Computed values

compound; space group; case; theory; remark; result
amorphous HfO2 with 6.7 OH per nm²; -; "reaction O-H* + HfCp2Cl2 → O-Hf(C5H5)Cl2* + CpH (HfCp2Cl2 = dichlorobis(cyclopentadienyl)hafnium) at a full inhibitor layer of (dimethylamino)trimethylsilane (bound by SiMe3(NMe2) + H* → SiC3H9* + C2H7N; 2.5 per nm²), 1.19 nm² cell"; optB88-vdW//r2SCAN+rVV10; "not checked against measurements; one patch of a glass that a learned potential made; other bonds change too"; "reaction energy from the separated reactants to the adsorbed products 0.82 eV; overall reaction energy, separated reactants to separated products 0.63 eV"
wurtzite AlN with Ca on 4.17% of the cation sites and Sn on 4.17% of the cation sites; -; stress-free, one quasi-random Al44Ca2Sn2N48 cell; HSE; not checked against measurements; "cell parameter a 3.148 Å; lattice parameter c 5.025 Å"
formation of a rearranged CF₃CF₂CH₂O⁺ ion via e⁻ + C₂F₅CH₂OH → CF₃CF₂CH₂O⁺ + H + 2e⁻ in the gas phase; -; parent molecule: 2,2,3,3,3-pentafluoro-1-propanol; PBE0-D3(BJ)//ωB97X-D3(BJ); -; thermochemical reaction threshold ΔE(0 K) 12.23 eV
MgO (magnesium monoxide); -; Be_{Mg} center, 1×10²⁰ cm⁻³ neutral defects, Be displaced from the lattice site after relaxation; HSE06 (partly with r2SCAN force constants) + T-matrix and Boltzmann transport; the same calculation in r2SCAN missed its lab check; "lattice thermal conductivity reduction at 300 K 19 %; Δ(1/κ) at 300 K 4.3 m K/kW"
clean Cu(111); -; "reaction HfCp(NMe2)3 → Hf(C5H5)(NMe2)2* + NMe2* (HfCp(NMe2)3 = (cyclopentadienyl)tris(dimethylamido)hafnium) at a full inhibitor layer of ethanol (bound by EtOH → C2H5O* + ½ H2; 4.7 per nm²), supercell area 1.48 nm², p_gas = 10 Pa"; transition-state theory on optB88-vdW//r2SCAN+rVV10; "not checked against measurements; a surface atom is drawn up, over an unknown barrier; an unconfirmed saddle; includes a rearrangement of the surface; the inhibitors move aside, over an unknown barrier; with estimated vibrations"; log10(k/s⁻¹) from the adsorbed state at 250 °C -0.7
InGaZnO₄ (indium gallium zinc oxide); P2/m; Li_{Zn} center, no cation disorder, lowest-energy defect geometry at each charge; HSE; not checked against measurements; defect relaxation volume for q = 0 -0.4 Å3
the gas-phase dissociative ionization e⁻ + SF3Br → SF3⁺ + Br + 2 e⁻; -; -; PBE0-D3(BJ)//ωB97X-D3(BJ); not checked against measurements; thermochemical reaction threshold ΔE(0 K) 10.24 eV
amorphous GaZnO_x (Ga/Zn = 2/1); -; Zn atom (bonded to 4 O at 2.01 to 2.04 Å), undefected host, quenched structure no. 2; LAK on r2SCAN geometries; "such values missed their lab check; a learned potential made the glass"; ⁶⁷Zn quadrupolar coupling constant C_Q 26.8 MHz
Ga/Ta co-doped tetragonal Hf₀.₅Zr₀.₅O₂ (P42/nmc) with 3.12% Ga and 3.12% Ta on the cation sites; -; zero external stress, random alloy modelled by one Hf₁₅Zr₁₅GaTaO₆₄ SQS; HSE06 on r2SCAN+rVV10 geometries; not checked against measurements; computed band gap Eg (counting any defect levels) 5.60 eV
wurtzite GaN doped with 50% Sc on the cation sites; -; (0001) film, +2% epitaxial strain, one Ga₂₄Sc₂₄N₄₈ SQS supercell; r2SCAN+rVV10; not checked against measurements; "cell parameter a 3.451 Å; lattice parameter c 4.908 Å"
gaseous IrCp(CO)(NCMe); -; NCMe: acetonitrile; PBE0-D3(BJ); -; "shortest center-to-ligand Ir-C distance 1.819 Å; longest Ir-C bond length, centre to ligand 2.301 Å; d(Ir-N), centre to ligand 1.947 Å; intrinsic atomic orbital charge on the central Ir 0.60 e; q(Ir) of the central atom from Bader analysis 0.58 e"
RuO(ads) on O-precovered Ru(0001) with an O areal density of 7.9 × 10^14 cm⁻²; -; supercell area of 1.02 nm²; optB88-vdW//rev-vdW-DF2; the same calculation in rev-vdW-DF2 missed its lab check on clean surfaces; "ΔEf (vs. Ru(s), H₂O(g), H₂(g)) 2.41 eV; ΔE_ads relative to the clean surface (positive = weaker adsorption) 1.33 eV"